Computed values

We ran DFT-r2SCAN on CaO24P6Ti4 [No. 148] and found that its 11 component of the elastic stiffness tensor in Voigt notation is 126 GPa, its 12 component of the elastic stiffness tensor in Voigt notation is 3.8 GPa, its 13 component of the elastic stiffness tensor in Voigt notation is 64.5 GPa, its 33 component of the elastic stiffness tensor in Voigt notation is 164 GPa, its 44 component of the elastic stiffness tensor in Voigt notation is 66.0 GPa and its 14 component of the elastic stiffness tensor in Voigt notation is -10.8 GPa.

We ran DFT-r2SCAN on Ti2V4Al3C3 [C2/c] and found that its 11 component of the elastic stiffness tensor in Voigt notation is 342 GPa, its 12 component of the elastic stiffness tensor in Voigt notation is 95.6 GPa, its 13 component of the elastic stiffness tensor in Voigt notation is 93.9 GPa, its 22 component of the elastic stiffness tensor in Voigt notation is 340 GPa, its 23 component of the elastic stiffness tensor in Voigt notation is 93.2 GPa and its 33 component of the elastic stiffness tensor in Voigt notation is 327 GPa.

We ran r²SCAN+rVV10 on the cesium antimonide CsSb [No. 19] and found that its 11 component of the elastic stiffness tensor in Voigt notation is 26.4 GPa, its 12 component of the elastic stiffness tensor in Voigt notation is 8.6 GPa, its 13 component of the elastic stiffness tensor in Voigt notation is 8.8 GPa, its 22 component of the elastic stiffness tensor in Voigt notation is 19.9 GPa, its 23 component of the elastic stiffness tensor in Voigt notation is 12.1 GPa and its 33 component of the elastic stiffness tensor in Voigt notation is 21.4 GPa.

We ran r²SCAN+rVV10 on RbHg3Br7 [C2/m] and found that its 11 component of the elastic stiffness tensor in Voigt notation is 17.8 GPa, its 12 component of the elastic stiffness tensor in Voigt notation is 10.4 GPa, its 13 component of the elastic stiffness tensor in Voigt notation is 10.8 GPa, its 22 component of the elastic stiffness tensor in Voigt notation is 21.7 GPa, its 23 component of the elastic stiffness tensor in Voigt notation is 8.3 GPa and its 33 component of the elastic stiffness tensor in Voigt notation is 35.6 GPa.

We ran r²SCAN+U on BaCoO7P2 [No. 2] and found that its 45 component of the elastic stiffness tensor in Voigt notation is 5.0 GPa, its 46 component of the elastic stiffness tensor in Voigt notation is 2.3 GPa and its 56 component of the elastic stiffness tensor in Voigt notation is -3.1 GPa.

When the sodium barium vanadium fluoride NaBaVF6 [No. 149] is calculated with r²SCAN+U, the 11 component of the elastic stiffness tensor in Voigt notation is 74.2 GPa, the 12 component of the elastic stiffness tensor in Voigt notation is 42.7 GPa, the 13 component of the elastic stiffness tensor in Voigt notation is 41.9 GPa, the 33 component of the elastic stiffness tensor in Voigt notation is 65.6 GPa, the 44 component of the elastic stiffness tensor in Voigt notation is 31.4 GPa and the 15 component of the elastic stiffness tensor in Voigt notation is 10.3 GPa.

We ran r²SCAN+U on the lead iron oxide PbFeO4 [No. 13] and found that its 44 component of the elastic stiffness tensor in Voigt notation is 48.4 GPa, its 55 component of the elastic stiffness tensor in Voigt notation is 69.7 GPa, its 66 component of the elastic stiffness tensor in Voigt notation is 76.6 GPa, its 15 component of the elastic stiffness tensor in Voigt notation is 14.9 GPa, its 25 component of the elastic stiffness tensor in Voigt notation is -15.5 GPa and its 35 component of the elastic stiffness tensor in Voigt notation is 1.9 GPa.

We ran DFT-r2SCAN on the silver copper sulfide AgCuS4 [No. 13] and found that its 11 component of the elastic stiffness tensor in Voigt notation is 87.1 GPa, its 12 component of the elastic stiffness tensor in Voigt notation is 34.1 GPa, its 13 component of the elastic stiffness tensor in Voigt notation is 41.6 GPa, its 22 component of the elastic stiffness tensor in Voigt notation is 44.7 GPa, its 23 component of the elastic stiffness tensor in Voigt notation is 32.5 GPa and its 33 component of the elastic stiffness tensor in Voigt notation is 88.4 GPa.

When Ta2PdSe4S2 [C2/m] is calculated with r²SCAN+rVV10, the 44 component of the elastic stiffness tensor in Voigt notation is 17.1 GPa, the 55 component of the elastic stiffness tensor in Voigt notation is 17.9 GPa, the 66 component of the elastic stiffness tensor in Voigt notation is 9.7 GPa, the 15 component of the elastic stiffness tensor in Voigt notation is 2.2 GPa, the 25 component of the elastic stiffness tensor in Voigt notation is 3.7 GPa and the 35 component of the elastic stiffness tensor in Voigt notation is 22.4 GPa.

When C3H9ClN4O7 [P-1] is calculated with r²SCAN+rVV10, the 45 component of the elastic stiffness tensor in Voigt notation is 1.4 GPa, the 46 component of the elastic stiffness tensor in Voigt notation is -1.0 GPa and the 56 component of the elastic stiffness tensor in Voigt notation is -1.8 GPa.

When ordered CuAlTe0.5Se1.5 [No. 5] is calculated with DFT-r2SCAN, the 44 component of the elastic stiffness tensor in Voigt notation is 40.7 GPa, the 55 component of the elastic stiffness tensor in Voigt notation is 27.1 GPa, the 66 component of the elastic stiffness tensor in Voigt notation is 41.1 GPa, the 15 component of the elastic stiffness tensor in Voigt notation is -11.2 GPa, the 25 component of the elastic stiffness tensor in Voigt notation is 1.4 GPa and the 35 component of the elastic stiffness tensor in Voigt notation is 11.3 GPa.

We ran r²SCAN+rVV10 on H8N4TeZn [No. 4] and found that its 11 component of the elastic stiffness tensor in Voigt notation is 42.9 GPa, its 12 component of the elastic stiffness tensor in Voigt notation is 13.2 GPa, its 13 component of the elastic stiffness tensor in Voigt notation is 12.4 GPa, its 22 component of the elastic stiffness tensor in Voigt notation is 38.4 GPa, its 23 component of the elastic stiffness tensor in Voigt notation is 14.0 GPa and its 33 component of the elastic stiffness tensor in Voigt notation is 35.9 GPa.